Calculated properties

Q: What does transition-state theory on HSE06-D3(BJ)//r2SCAN+rVV10 with a CCSD(T) cluster correction give for the etch step (*O)3SiF + H2O(g) + H2O(g) → (*O)2SiF(OH) + *OH + H2O(g) (H2O breaking the Si-O back bond, with a second H2O as the proton's relay) on amorphous SiO$_2$ surface bearing 4.1 OH per square nanometer (1.45 nm² slab cell, reaction at the Si with starting bonds of 1.58 Å to F and 1.60, 1.61 and 1.63 Å to O, of which the 1.61 Å one is cleaved) (remark: r2SCAN+rVV10 missed its lab check on barriers; a higher saddle may lie on the way; one patch of a glass that a learned potential made; one site of one small amorphous model; other bonds change too; the reference surface relaxed to a lower form; the surface is metastable, as it has a lower form)?
A: The log10 k (k in s⁻¹, reaction from the adsorbed state, 25 °C) is -7.7, the log10 k (k in s⁻¹, reaction from the adsorbed state, 250 °C) is -0.4 and the log10 k (k in s⁻¹, reaction from the adsorbed state, 600 °C) is 3.4.

Task: estimate the transition-state theory on RPBE//r2SCAN+rVV10 result for the etch step (*Ge)(*GeH)(*Si)Si(OH) + HF(g) + H2O(g) → (*GeH)(*Si)SiF(OH) + *GeH + H2O(g) (HF breaking the Si-Ge back bond, with H2O as the proton's relay) on Si0.5Ge0.5(100), with OH on each dimer's Si and H on its Ge, on alternate sides of the row (at the Si that starts bonded to O at 1.66, Si at 2.36, Ge at 2.39 and Ge at 2.47 Å, whose 2.39 Å bond breaks, 1.22 nm² cell) (remark: r2SCAN+rVV10 missed its lab check on barriers; one random arrangement of the alloy).
Answer: log10 k (k in s⁻¹, reaction from the adsorbed state, 25 °C) -21.2, log10 k (k in s⁻¹, reaction from the adsorbed state, 250 °C) -6.7 and log10 k (k in s⁻¹, reaction from the adsorbed state, 600 °C) 1.0

Q: What does transition-state theory on HSE06-D3(BJ)//r2SCAN+rVV10 with a CCSD(T) cluster correction give for the reaction GeH3C4H9(g) → GeH2C4H9* + H* (dissociative adsorption) at two bonded surface atoms (bare Si and bare Si) on otherwise H-covered Si(110) (1.25 nm² cell) (remark: r2SCAN+rVV10 missed its lab check on barriers)?
A: The log10 of the surface reaction rate constant in s⁻¹, starting from the adsorbed state, at 400 °C is 8.1, the log10 of the surface reaction rate constant in s⁻¹, starting from the adsorbed state, at 600 °C is 9.2, the log10 of the surface reaction rate constant in s⁻¹, starting from the adsorbed state, at 800 °C is 9.9 and the log10 of the surface reaction rate constant in s⁻¹, starting from the adsorbed state, at 1000 °C is 10.4.